{"compound": "BCl(CH2CH3)2 + Zn(C2H5)2 → B(CH2CH3)3 + Zn(C2H5)Cl (gas-phase ligand exchange)", "method": "ωB97X-D3(BJ)", "R_B–Cl (reacting bond in reactant 1) [angstrom]": 1.78, "Mayer bond order of the reacting B-Cl bond in the first reactant": 1.27, "Hirshfeld charge q_B in reactant 1 [e]": 0.19, "r(Zn-C) for the reacting bond of reactant 2 [angstrom]": 1.96, "Mayer bond order of the reacting Zn-C bond in the second reactant": 0.97, "charge on the zinc centre in the second reactant by Hirshfeld partitioning [e]": 0.48}
{"compound": "gas-phase conversion of BCl2F to BClF2 via protonolysis by HF with release of HCl", "method": "ωB97X-D3(BJ)", "R_B–Cl (reacting bond in reactant 1) [angstrom]": 1.74, "Mayer bond order of the reacting B-Cl bond in the first reactant": 1.31, "Hirshfeld charge q_B in reactant 1 [e]": 0.25, "r(H-F) for the reacting bond of reactant 2 [angstrom]": 0.93, "Mayer bond order of the reacting H-F bond in the second reactant": 0.97}